First-principles data

Ru<sub>2</sub>NiSi<sub>6</sub> (Immm)
functional: GGA-PBEsol
electronic DOS in a window of about ±0.2 eV centered on the Fermi energy: 0.364 states/eV per atom

Cd<sub>2</sub>ZnS<sub>3</sub> (C2), (100) surface plane, d<sub>slab</sub> = 18.0 Å
functional: revPBE
EA: 4.24 eV

ZrScBC<sub>2</sub> (Cmcm)
functional: LDA
remark: doubtful: it includes the strain energy of another functional's geometry
E<sub>form</sub>: -0.69 eV per atom

Sc<sub>4</sub>AlGaN<sub>6</sub> (C2/m), (010) surface plane, d<sub>slab</sub> = 9.2 Å
functional: vdW-DF-cx
remark: doubtful: it includes the strain energy of another functional's geometry
γ<sub>surf</sub>: 2.99 J/m²